Calculated properties

According to r2SCAN+rVV10//rev-vdW-DF2, the reaction CH3CH2OH* → CH3CH2O* + H* on Ru(0001) precovered with 5.9 CH3 per nm² (1.02 nm² cell) (remark: the same calculation in rev-vdW-DF2 missed its lab check on clean surfaces' barriers; any barrier to entering the layer is left out) has an energy of the transition state relative to the gas-phase reactant of 0.19 eV.
According to transition-state theory on ωB97M-V//r2SCAN+rVV10, the reaction O-H* + GaMe2Cl → O-GaMeCl* + CH4 (first ligand exchange) on hydroxylated β-Ga2O3(010), with 5.8 terminal OH and 5.8 bridging OH per nm² (1.37 nm² cell) (remark: r2SCAN+rVV10 missed its lab check on barriers; a lower path may exist) has a log10 of the rate of crossing the barrier in s⁻¹ (from the gas at 1 Torr, per free site, 300 °C) of 0.5, a log10 of the rate of crossing the barrier in s⁻¹ (from the gas at 1 Torr, per free site, 400 °C) of 0.3, a log10 of the rate constant of crossing the barrier in s⁻¹ (from the adsorbed state, 100 °C) of -6.0, a log10 of the rate constant of crossing the barrier in s⁻¹ (from the adsorbed state, 200 °C) of -2.1, a log10 of the rate constant of crossing the barrier in s⁻¹ (from the adsorbed state, 300 °C) of 0.5 and a log10 of the rate constant of crossing the barrier in s⁻¹ (from the adsorbed state, 400 °C) of 2.3.
At the ωB97M-V//ωB97X-D3(BJ) level, the gas-phase protolysis GaF3 + HBr → GaBrF2 + HF shows a reaction enthalpy at 298 K of -44.5 kJ/mol, a Gibbs energy of reaction at 100 °C and 1 bar of -46.8 kJ/mol, a Gibbs energy of reaction at 200 °C and 1 bar of -47.4 kJ/mol, a Gibbs energy of reaction at 300 °C and 1 bar of -48.0 kJ/mol and a Gibbs energy of reaction at 400 °C and 1 bar of -48.6 kJ/mol.
According to PBEsol on HSE06 geometries, Ag on Si's site in diamond cubic Si (Fd-3m) (charge +1, spin 1, about Cs symmetry, nucleus: Si with 4 Si at 2.35 to 2.36 Å, 6.79 Å from the atom with the most spin, mean of 5 alike) (remark: the ground state is unsure; the isotropic part lacks core polarization) has an isotropic ²⁹Si hyperfine coupling a of -7.96 MHz and an axial ²⁹Si hyperfine coupling b (A∥ = a + 2b) of -2.05 MHz.
At the GGA-PBEsol level, Co-for-Si substitution at the commensurate tetragonal MoSi2(110)/β-Si3N4(0001) interface (1 solute per 0.53 nm², 3:1 surface unit cell match, twist angle 29.9°, Si3N4 strain 3.1% and 2.8%) (remark: the same calculation in r2SCAN missed its lab check; an idealized interface, with no sites tried inside the Si3N4; the fracture surfaces are metastable; includes a transfer of charge that parted faces wouldn't have) shows a Rice-Wang change in the work of separation per solute atom (negative if embrittling) (solute on the Si3N4 fracture surface) of 1.57 eV.
At the r²SCAN level, an O atom (bonded to 3 Zn at 1.87 to 1.90 Å) in amorphous Ga-Zn oxide (Ga:Zn = 1:5) (defect-free, quenched sample 3) (remark: such values missed their lab check; a learned potential made the glass) shows a quadrupole coupling C_Q of ¹⁷O of 2.65 MHz and a field-gradient asymmetry η of 0.37.
According to HSE, the point defect In_i in wurtzite BeO (P63mc) (in the lowest-lying minimum on its diffusion path) (remark: a rival form or path lies close; not checked against measurements) has a relaxation volume (charge +1, Fermi level at the valence band top) of 26.3 Å³ and a relaxation volume (charge +1, Fermi level at the conduction band bottom) of 34.3 Å³.
According to DD-PBE0 on HSE06 geometries, the point defect V_Si in zircon-type HfSiO4 (charge +2, spin 2, about Cs symmetry, nucleus: Hf with 8 O at 2.06 to 2.30 Å, 4.68 Å from the atom with the most spin) (remark: a lower, rearranged state exists; the state is in doubt) has a net spin on the atom (in its Voronoi cell) of -0.019 electrons.
At the GGA-PBEsol level, Mg randomly substituted for Al in Al2 Cu1 (I4/mcm) (18% of Al sites, equivalent to 11.9 per 100 total lattice sites) shows a typical distance from Mg to the nearest Mg of 3.07 Å, a typical distance from Mg to the nearest Cu of 2.63 Å, a typical distance from Mg to the nearest Al of 2.87 Å, a typical distance from Cu to the nearest Cu of 2.40 Å, a typical distance from Cu to the nearest Al of 2.52 Å and a typical distance from Al to the nearest Al of 2.73 Å.
At the r2SCAN+rVV10 level, an α-In2Se3-type monolayer of Ga2SeTe2 (Te-Ga-Se-Ga-Te from the bottom) (in a form with both metals fourfold, on its own relaxed lattice) (remark: not checked against measurements; the gap closes away from the polar form, so it's sensitive to the k-mesh; the polar form has no barrier to reversal) shows an energy relative to the polar form of -126.24 meV per 5-atom cell.
At the r²SCAN level, V at the Σ11 (113)[1-10] symmetric tilt grain boundary in fcc Rh (one solute atom per 0.84 nm²) (remark: only its sign was checked against measurements) shows a Rice-Wang change in the work of separation per solute atom (negative if embrittling) (solute left where the cleavage finds it) of 0.20 eV and a change in the work of separation per area (solute left where the cleavage finds it) of 0.04 J/m².
At the r2SCAN+rVV10 level, one triplet O2 molecule in amorphous MgAl2O4 network (at one cell's bottleneck, in a ring of 5 Al and 5 O atoms, centred 1.21 Å from the nearest atom of the undisturbed glass, closest contact O to Al 2.15 Å, at the transition state) (remark: a learned potential made the glass; bonds of the glass change; the search can miss sites where the gas takes an electron or reacts; for the intact gas, which may also react with the glass; the gas is partly an ion, which semilocal DFT favours; a lower path may be missing) shows a harmonic wavenumber of the guest with the glass held still (highest mode) of 1270 cm-1, a harmonic wavenumber of the guest with the glass held still (2nd highest mode) of 330 cm-1, a harmonic wavenumber of the guest with the glass held still (3rd highest mode) of 300 cm-1, a harmonic wavenumber of the guest with the glass held still (4th highest mode) of 260 cm-1 and a harmonic wavenumber of the guest with the glass held still (5th highest mode) of 210 cm-1.
At the r2SCAN+rVV10 level, the band of the Si-O stretch of O bonded to Hf and Si (mixed with the Hf-O stretch of O bonded to Hf and Si; one mode per cell) at the reacting site before the step O-Hf(C5H5)(NMe2)2* → O-HfH(C5H5)(NMe2)* + MeN=CH2 (earlier: HfCp(NMe2)3 binds at O-H and loses NMe2 as HNMe2) on α-cristobalite SiO2(101) with 4.9 single silanols per nm² (1.6 nm² cell) (remark: not checked against measurements) shows an infrared intensity (per cell, field normal to the surface) of 340 km/mol.
At the r2SCAN+rVV10 level, a substrate-free HfO2 film 6 cation layers thick, cut parallel to the (010) plane of the antipolar Pbca crystal (ε∥ = -1.5% (biaxial), both faces clean, (hkl) in the 10.0 × 5.2 × 5.0 Å setting) (remark: not checked against measurements) shows a mean bond length of O bound to 4 cations (at the surface) of 2.20 Å and a mean Bader charge of O bound to 4 cations (at the surface) of -1.33 e.
According to LAK with a full core hole on r2SCAN geometries, an O atom (neighbours Zn at 2.03 Å (which has 5 O), In at 2.15 Å (5 O), In at 2.16 Å (6 O), In at 2.21 Å (5 O)) in In-Ga-Zn oxide (amorphous, 5:1:6 metal atomic ratio) (melt-quench model no. 5, without defects, 1 eV smearing, energy calibration from the experimental ZnO peak position) (remark: such values missed their lab check; a learned potential made the glass) has an onset of the O K-edge absorption (where the cross-section reaches 0.25 Mb) of 531.29 eV, a centroid of the O K-edge absorption (over 528 to 548 eV) of 538.40 eV, a peak energy of the O K-edge absorption (1st of 4 peaks) of 533.3 eV, a peak energy of the O K-edge absorption (2nd of 4 peaks) of 537.2 eV, a peak energy of the O K-edge absorption (3rd of 4 peaks) of 539.9 eV and a peak energy of the O K-edge absorption (4th of 4 peaks) of 544.5 eV.
At the r²SCAN level, an O atom (bonded to 2 Ga and 1 Zn; 2.90 Å from the defect) at an O vacancy (charge +2; the missing O was bonded to 2 Ga and 1 Zn; nearest metals Zn at 2.5 Å, Ga at 2.9 Å, Ga at 2.9 Å, Zn at 2.9 Å and Ga at 3.1 Å) in amorphous Ga-Zn oxide (Ga:Zn = 1:1) (remark: not checked against measurements; a learned potential made the glass; includes a lasting rearrangement of the glass; without the cell's charged background, about 0.2 eV higher per unit of positive charge; with the core hole its sign may differ) shows an initial-state O 1s binding-energy shift (relative to its element's mean in the defect-free film) of -0.17 eV and an initial-state O 1s binding-energy shift (relative to the same atom without the defect) of -0.04 eV.